Within HSE06+D3, Ge2S3H2 in R-3 (at 4.5 GPa) is found to have a cell volume per atom of 17.3 Å³/atom. Within r²SCAN, ordered SnS0.2Se0.6Te0.2 in I4mm is found to have a cell volume per atom of 28.3 Å³/atom. CuTa4W5 in P4/mmm was studied in PET-OMAD-S (machine-learned potential), where its cell volume per atom equals 16.0 Å³/atom. Ti4RuAl5 in P4/mmm was studied in PET-OMat-S (machine-learned potential), where its cell volume per atom equals 15.9 Å³/atom. Within SevenNet-l3i5 (machine-learned potential), Ta5Mn in Cmmm is found to have a cell volume per atom of 17.2 Å³/atom. ZnAlSbSe in R3m was studied in MACE-MPA-0 (machine-learned potential), where its cell volume per atom equals 27.0 Å³/atom. Pb3CdTe4 in R-3m ((0001) plane strained biaxially by -2.4%) was studied in PET-MAD-S 1.6 (machine-learned potential), where its cell volume per atom equals 32.5 Å³/atom. Within GGA-PBEsol, NbWO4 in Cmmm is found to have a cell volume per atom of 11.3 Å³/atom.